First-principles data

crystal	case	functional	remark	result
the reaction CH3NC(CH3)NCH* + O* → CH3NC(CH3)NC* + OH* on Ru(0001)	-	optB88-vdW//rev-vdW-DF2	not checked against measurements	reaction energy (each species adsorbed separately) 0.61 eV
Cl-covered Mo(110) (3.6 Cl atoms per nm² on the terrace)	etch step *MoO2 + *Cl → MoO2Cl(g) (the Mo is an adatom, and takes Cl from the terrace), 1.12 nm² surface cell	rev-vdW-DF2//r2SCAN+rVV10	not checked against measurements	reaction energy (to the adsorbed products, before desorption) 0.40 eV; reaction energy (to the adsorbed product in its lowest form found) 0.16 eV